Calculated properties

Within HSE06, YLa2SbO7 (Imma) is found to have a theoretical band gap of 4.5 eV.